First-principles data

- TiFeNi2 (I4/mmm), on the lattice of TiFePt2: optB86b-vdW (remark: doubtful) magnetic moment 0.61 μ_B/atom
- Cr1 F6 Tl1 (R3̄, no. 148), +1.5% (0001) biaxial strain: DFT (PBEsol) magnetic moment 0.38 μ_B/atom
- Fe1 Nb1 O6 Ta1 (Cm, no. 8), ↑↑↓: PBEsol+U magnetic moment 0.15 μ_B/atom
- Co1 Mn2 Ni1 (P6̄m2, no. 187), lattice parameters set to CoNiPt₂ values: AM05 magnetic moment 2.34 μ_B/atom
- Al3 Mn2 Pd1 (P4/mmm, no. 123), ferromagnetic (110) planes stacked antiferromagnetically: MS-PBEl magnetic moment 0.00 μ_B/atom
- Co2 Ir12 Ni1 (I4/m, no. 87), (001) biaxial strain, ε∥ = +1.6%, ε⊥ = 0: rMS-RPBEl magnetic moment 0.34 μ_B/atom
- Mn2Fe3Co5 (P4/mmm), at 3 GPa: DFT (PBEsol) magnetic moment 0.74 μ_B/atom
- F6 K1 Re1 (Fm3̄m, no. 225), uniaxial strain ε = +3% along [110]: WC magnetic moment 0.25 μ_B/atom
- MgCoFe2B (P4/mmm): DFT (PBEsol) magnetic moment 0.81 μ_B/atom
- NiSeO₃ (nickel selenite) (Pnma, no. 62), -4.5% (001) biaxial strain: DFT (r2SCAN) (remark: not the ground state) magnetic moment 0.40 μ_B/atom
- Mn5Au (P-62m): hybrid DFT (HSE06) magnetic moment 3.65 μ_B/atom
- Ba1 Cr4 In1 O7 (F4̄3m, no. 216): DFT (r2SCAN) magnetic moment 1.00 μ_B/atom